Task: estimate the DFT-r2SCAN result for BiGdO₃ (Cm).
Answer: net magnetization 1.40 μB per atom

Q: What does DFT-r2SCAN give for the (112̄0) surface plane of CVZr₂ (P6₃/mmc) (8.0 Å slab) (remark: doubtful: the cells may differ in a second way, such as a distortion that only some of them made, so their differences needn't come from the stated change)?
A: The net magnetization is 0.49 μB per atom.

Q: What does DFT (LDA) give for the (110) surface plane of F₈NiY₂ (C2/m) (11.0 Å slab)?
A: The net magnetization is 0.18 μB per atom.

Task: estimate the vdW-DF-cx result for the (001) surface plane of O₆Pb₂RuSr (P2₁/c) (4.1 Å slab).
Answer: net magnetization 0.00 μB per atom

Q: What does DFT-r2SCAN give for Hf₂Mn₃Nb (P4/mmm)?
A: The net magnetization is 0.35 μB per atom.

Task: estimate the DFT-PBEsol result for the (100) surface plane of Co₂Fe₃Pt₄ (C2/m) (7.9 Å slab).
Answer: net magnetization 1.56 μB per atom

Q: What does r2SCAN+rVV10 give for Hg₂MgMnTe₄ (P4̄m2)?
A: The net magnetization is 0.62 μB per atom.

Q: What does DFT-PBEsol give for NiPd₅ (P4/mmm)?
A: The net magnetization is 0.39 μB per atom.